First-principles data

intermediate state in Cd-Te bond cleavage by HF(aq) in CdTe modeled as the cluster Cd(OH)(H2O)2-TeH, 3 further explicit waters, etchant at 1 mol/L, a path on which the metal first binds the new group; at this point: with the bond whole and a new group other than water on the metal by ωB97M-V/SMD//B3LYP-D4 → Wiberg bond index of the Cd–Te bond to the leaving group 0.49, IAO charge on the central Cd atom 1.43 e, IAO partial charge of the leaving tellurium atom -0.63 e, Wiberg bond index of the newly formed Cd–F bond 0.09